DFT results

We ran r2SCAN+rVV10 on a-Al0.39Hf0.37Nb0.24O1.925 (remark: a learned potential made the glass; this method failed its lab check; its conductivities tend to be low) and found that its Allen-Feldman thermal conductivity (600 K) is 1.09 W/(m K).
We ran r2SCAN+rVV10 on a-Al0.59Si0.24Li0.17O1.45 (remark: a learned potential made the glass; this method failed its lab check; its conductivities tend to be low) and found that its Allen-Feldman thermal conductivity (600 K) is 1.48 W/(m K).
We ran r2SCAN+rVV10 on a-Si–C–H (38 at.% Si, 27 at.% C and 35 at.% H, density 2.136 g/cm³) (remark: a learned potential made the glass; the alloy has partly unmixed; this method failed its lab check; its conductivities tend to be low) and found that its Allen-Feldman thermal conductivity (100 K) is 0.325 W/(m K), its Allen-Feldman thermal conductivity (150 K) is 0.475 W/(m K), its Allen-Feldman thermal conductivity (200 K) is 0.583 W/(m K), its Allen-Feldman thermal conductivity (250 K) is 0.663 W/(m K), its Allen-Feldman thermal conductivity (400 K) is 0.804 W/(m K) and its Allen-Feldman thermal conductivity (500 K) is 0.852 W/(m K).
When a-Si–C–N–H (30 at.% Si, 34 at.% C, 19 at.% N and 17 at.% H, density 2.119 g/cm³) is calculated with r2SCAN+rVV10 (remark: a learned potential made the glass; this method failed its lab check; its conductivities tend to be low), the Allen-Feldman thermal conductivity (100 K) is 0.351 W/(m K), the Allen-Feldman thermal conductivity (150 K) is 0.532 W/(m K), the Allen-Feldman thermal conductivity (200 K) is 0.663 W/(m K), the Allen-Feldman thermal conductivity (250 K) is 0.756 W/(m K), the Allen-Feldman thermal conductivity (400 K) is 0.906 W/(m K) and the Allen-Feldman thermal conductivity (500 K) is 0.953 W/(m K).
We ran r2SCAN+rVV10 on a-As11Ge16Se73 (remark: a learned potential made the glass; this method failed its lab check; its conductivities tend to be low) and found that its Allen-Feldman thermal conductivity (100 K) is 0.125 W/(m K), its Allen-Feldman thermal conductivity (150 K) is 0.132 W/(m K), its Allen-Feldman thermal conductivity (200 K) is 0.135 W/(m K), its Allen-Feldman thermal conductivity (250 K) is 0.137 W/(m K), its Allen-Feldman thermal conductivity (400 K) is 0.139 W/(m K) and its Allen-Feldman thermal conductivity (500 K) is 0.140 W/(m K).
When amorphous Ge35Ga7Se58 is calculated with r2SCAN+rVV10 (remark: a learned potential made the glass; this method failed its lab check; its conductivities tend to be low), the Allen-Feldman thermal conductivity (100 K) is 0.161 W/(m K), the Allen-Feldman thermal conductivity (150 K) is 0.174 W/(m K), the Allen-Feldman thermal conductivity (200 K) is 0.180 W/(m K), the Allen-Feldman thermal conductivity (250 K) is 0.183 W/(m K), the Allen-Feldman thermal conductivity (400 K) is 0.186 W/(m K) and the Allen-Feldman thermal conductivity (500 K) is 0.187 W/(m K).
When a-SiCaAlOxNy (Si:Ca:Al = 65:24:11, O:N = 63:37) is calculated with r2SCAN+rVV10 (remark: a learned potential made the glass; this method failed its lab check; its conductivities tend to be low), the Allen-Feldman thermal conductivity (600 K) is 1.21 W/(m K).
We ran r2SCAN+rVV10 on a-As9S85Se6 (remark: a learned potential made the glass; this method failed its lab check; its conductivities tend to be low) and found that its Allen-Feldman thermal conductivity (600 K) is 0.158 W/(m K).
When a-H17N22O6Si55 (density 2.617 g/cm³) is calculated with r2SCAN+rVV10 (remark: a learned potential made the glass; this method failed its lab check; its conductivities tend to be low), the Allen-Feldman thermal conductivity (100 K) is 0.410 W/(m K), the Allen-Feldman thermal conductivity (150 K) is 0.578 W/(m K), the Allen-Feldman thermal conductivity (200 K) is 0.688 W/(m K), the Allen-Feldman thermal conductivity (250 K) is 0.760 W/(m K), the Allen-Feldman thermal conductivity (400 K) is 0.872 W/(m K) and the Allen-Feldman thermal conductivity (500 K) is 0.906 W/(m K).
When a-SiBaOxNy (Si:Ba = 75:25, O:N = 49:51) is calculated with r2SCAN+rVV10 (remark: a learned potential made the glass; this method failed its lab check; its conductivities tend to be low), the Allen-Feldman thermal conductivity (100 K) is 0.308 W/(m K), the Allen-Feldman thermal conductivity (150 K) is 0.445 W/(m K), the Allen-Feldman thermal conductivity (200 K) is 0.547 W/(m K), the Allen-Feldman thermal conductivity (250 K) is 0.623 W/(m K), the Allen-Feldman thermal conductivity (400 K) is 0.758 W/(m K) and the Allen-Feldman thermal conductivity (500 K) is 0.807 W/(m K).
When a-Ge15Se45Te40 is calculated with r2SCAN+rVV10 (remark: a learned potential made the glass; this method failed its lab check; its conductivities tend to be low), the Allen-Feldman thermal conductivity (600 K) is 0.129 W/(m K).
We ran r2SCAN+rVV10 on a-Ti0.38Zr0.34Ta0.28O2.14 (remark: a learned potential made the glass; this method failed its lab check; its conductivities tend to be low) and found that its Allen-Feldman thermal conductivity (600 K) is 1.07 W/(m K).
We ran r2SCAN+rVV10 on a-Sn0.62Ge0.16In0.11Zn0.11O1.835 (remark: a learned potential made the glass; this method failed its lab check; its conductivities tend to be low) and found that its Allen-Feldman thermal conductivity (600 K) is 0.867 W/(m K).
We ran r2SCAN+rVV10 on a-Si–B–H (9 at.% Si, 58 at.% B and 33 at.% H, density 1.526 g/cm³) (remark: a learned potential made the glass; this method failed its lab check; its conductivities tend to be low) and found that its Allen-Feldman thermal conductivity (600 K) is 0.492 W/(m K).
We ran r2SCAN+rVV10 on a-Si0.55B0.23Al0.22O1.775 (remark: a learned potential made the glass; the cells have voids; this method failed its lab check; its conductivities tend to be low) and found that its Allen-Feldman thermal conductivity (100 K) is 0.405 W/(m K), its Allen-Feldman thermal conductivity (150 K) is 0.562 W/(m K), its Allen-Feldman thermal conductivity (200 K) is 0.675 W/(m K), its Allen-Feldman thermal conductivity (250 K) is 0.757 W/(m K), its Allen-Feldman thermal conductivity (400 K) is 0.907 W/(m K) and its Allen-Feldman thermal conductivity (500 K) is 0.961 W/(m K).
We ran r2SCAN+rVV10 on a-Zn0.62In0.17Ge0.15Ga0.06O1.265 (remark: a learned potential made the glass; this method failed its lab check; its conductivities tend to be low) and found that its Allen-Feldman thermal conductivity (600 K) is 0.823 W/(m K).
When a-Ta0.51Ba0.25Si0.17Zr0.07O2.005 is calculated with r2SCAN+rVV10 (remark: a learned potential made the glass; this method failed its lab check; its conductivities tend to be low), the Allen-Feldman thermal conductivity (100 K) is 0.318 W/(m K), the Allen-Feldman thermal conductivity (150 K) is 0.411 W/(m K), the Allen-Feldman thermal conductivity (200 K) is 0.477 W/(m K), the Allen-Feldman thermal conductivity (250 K) is 0.526 W/(m K), the Allen-Feldman thermal conductivity (400 K) is 0.609 W/(m K) and the Allen-Feldman thermal conductivity (500 K) is 0.637 W/(m K).
When a-Ta0.88Si0.12O2.44 is calculated with r2SCAN+rVV10 (remark: a learned potential made the glass; this method failed its lab check; its conductivities tend to be low), the Allen-Feldman thermal conductivity (100 K) is 0.351 W/(m K), the Allen-Feldman thermal conductivity (150 K) is 0.463 W/(m K), the Allen-Feldman thermal conductivity (200 K) is 0.541 W/(m K), the Allen-Feldman thermal conductivity (250 K) is 0.598 W/(m K), the Allen-Feldman thermal conductivity (400 K) is 0.700 W/(m K) and the Allen-Feldman thermal conductivity (500 K) is 0.735 W/(m K).
When a-Si–C–H (31 at.% Si, 35 at.% C and 34 at.% H, density 2.326 g/cm³) is calculated with r2SCAN+rVV10 (remark: a learned potential made the glass; this method failed its lab check; its conductivities tend to be low), the Allen-Feldman thermal conductivity (600 K) is 1.18 W/(m K).
We ran r2SCAN+rVV10 on amorphous Ge39Ba37Si24 oxide (remark: a learned potential made the glass; this method failed its lab check; its conductivities tend to be low) and found that its Allen-Feldman thermal conductivity (100 K) is 0.306 W/(m K), its Allen-Feldman thermal conductivity (150 K) is 0.372 W/(m K), its Allen-Feldman thermal conductivity (200 K) is 0.411 W/(m K), its Allen-Feldman thermal conductivity (250 K) is 0.437 W/(m K), its Allen-Feldman thermal conductivity (400 K) is 0.480 W/(m K) and its Allen-Feldman thermal conductivity (500 K) is 0.495 W/(m K).
When amorphous C85Si9N6 at 3.176 g/cm³ is calculated with r2SCAN+rVV10 (remark: a learned potential made the glass; the glass is under strong stress; this method failed its lab check; its conductivities tend to be low), the Allen-Feldman thermal conductivity (600 K) is 2.73 W/(m K).
When a-Zr0.77Ge0.05Te0.18O2 is calculated with r2SCAN+rVV10 (remark: a learned potential made the glass; this method failed its lab check; its conductivities tend to be low), the Allen-Feldman thermal conductivity (100 K) is 0.421 W/(m K), the Allen-Feldman thermal conductivity (150 K) is 0.589 W/(m K), the Allen-Feldman thermal conductivity (200 K) is 0.709 W/(m K), the Allen-Feldman thermal conductivity (250 K) is 0.793 W/(m K), the Allen-Feldman thermal conductivity (400 K) is 0.928 W/(m K) and the Allen-Feldman thermal conductivity (500 K) is 0.969 W/(m K).
We ran r2SCAN+rVV10 on amorphous Ge31Se63Te6 (remark: a learned potential made the glass; this method failed its lab check; its conductivities tend to be low) and found that its Allen-Feldman thermal conductivity (600 K) is 0.143 W/(m K).
When a-Zn0.53In0.22Ga0.16Sn0.09O1.28 is calculated with r2SCAN+rVV10 (remark: a learned potential made the glass; this method failed its lab check; its conductivities tend to be low), the Allen-Feldman thermal conductivity (600 K) is 0.869 W/(m K).